Simulation summary

With r2SCAN, we obtain for tetragonal Sr3GeO5 (I4cm, no. 108) a d_NN(Ge–O) of 1.75 Å and a d_NN(Sr–O) of 2.44 Å.
With r2SCAN, we obtain for double perovskite Gd2ZnTiO6 a d_NN(Ti–O) of 1.95 Å, a d_NN(Zn–O) of 2.08 Å and a d_NN(Gd–O) of 2.27 Å.
Calculations on orthorhombic ZrSn3F10 (Cmcm, no. 63) with r2SCAN+rVV10 yield a d_NN(Zr–F) of 2.00 Å and a d_NN(Sn–F) of 2.28 Å.
With r2SCAN, we obtain for monoclinic Y4TiO4Se4 (C2/m, no. 12) a d_NN(Ti–O) of 1.90 Å, a d_NN(Y–O) of 2.22 Å, a d_NN(Ti–Se) of 2.63 Å and a d_NN(Y–Se) of 3.02 Å.
With r2SCAN, we obtain for monoclinic ordered AgAlSe0.5S1.5 (C2, no. 5) a d_NN(Al–S) of 2.26 Å, a d_NN(Al–Se) of 2.38 Å and a d_NN(Ag–S) of 2.56 Å.
With r2SCAN+U, we obtain for tetragonal Mg2FeF6 (P4_2/mnm, no. 136) a d_NN(Mg–F) of 1.97 Å and a d_NN(Fe–F) of 2.03 Å.
With r2SCAN+U, we obtain for orthorhombic Ag2NiF4 (Pbam, no. 55) a d_NN(Ni–F) of 1.98 Å and a d_NN(Ag–F) of 2.36 Å.
Calculations on In2Cr2F7 (Cmmm) with r2SCAN+U+rVV10 yield a d_NN(Cr–F) of 2.06 Å and a d_NN(In–F) of 2.22 Å.
With r2SCAN, we obtain for orthorhombic VPd2 (Immm, no. 71) a d_NN(Pd–Pd) of 2.71 Å and a d_NN(V–Pd) of 2.71 Å.
With r2SCAN, we obtain for ThAl4C4 (I4/m) a d_NN(Al–C) of 1.98 Å and a d_NN(Th–C) of 2.76 Å.
With r2SCAN, we obtain for beryl (Be3Al2Si6O18) a d_NN(Si–O) of 1.60 Å, a d_NN(Be–O) of 1.65 Å and a d_NN(Al–O) of 1.91 Å.
With r2SCAN, we obtain for monoclinic CuTi2O5 (C2/c, no. 15) a d_NN(Ti–O) of 1.79 Å and a d_NN(Cu–O) of 1.98 Å.
Calculations on orthorhombic Sr2ErCu2GaO7 (Ima2, no. 46) with r2SCAN yield a d_NN(Ga–O) of 1.83 Å, a d_NN(Cu–O) of 1.91 Å, a d_NN(Er–O) of 2.31 Å and a d_NN(Sr–O) of 2.45 Å.
With r2SCAN+rVV10, we obtain for spinel Y2CdS4 a d_NN(Cd–S) of 2.55 Å and a d_NN(Y–S) of 2.73 Å.
With r2SCAN+U, we obtain for cubic WO2 (tungsten(IV) oxide) (Fm-3m, no. 225) a d_NN(W–O) of 2.15 Å.
Calculations on cubic V4SiSe4S4 (F-43m, no. 216) with r2SCAN yield a d_NN(V–S) of 2.30 Å and a d_NN(Si–Se) of 2.31 Å.
With r2SCAN, we obtain for monoclinic BaNp(PO4)2 (C2/c, no. 15) a d_NN(P–O) of 1.53 Å, a d_NN(Np–O) of 2.29 Å and a d_NN(Ba–O) of 2.73 Å.
Calculations on monoclinic Na2Cu2TeO6 (C2/m, no. 12) with r2SCAN yield a d_NN(Te–O) of 1.92 Å, a d_NN(Cu–O) of 1.97 Å and a d_NN(Na–O) of 2.29 Å.
With r2SCAN, we obtain for BaVO2(PO4) (P21/c) a d_NN(P–O) of 1.51 Å, a d_NN(V–O) of 1.62 Å and a d_NN(Ba–O) of 2.63 Å.
With r2SCAN+rVV10, we obtain for tetragonal Ba4SnS5 (I4, no. 79) a d_NN(Sn–S) of 2.54 Å and a d_NN(Ba–S) of 3.14 Å.
Calculations on CaTeO3 (P21) with r2SCAN yield a d_NN(Te–O) of 1.85 Å and a d_NN(Ca–O) of 2.22 Å.
With r2SCAN, we obtain for melilite-type Dy2Be2GeO7 a d_NN(Be–O) of 1.56 Å, a d_NN(Ge–O) of 1.74 Å and a d_NN(Dy–O) of 2.25 Å.
Calculations on rhombohedral YZrN2 (R-3m, no. 166) with r2SCAN yield a d_NN(Zr–N) of 2.30 Å and a d_NN(Y–N) of 2.42 Å.
With r2SCAN+rVV10, we obtain for monoclinic Sb2F7 (P2_1/m, no. 11) a d_NN(Sb–F) of 1.89 Å.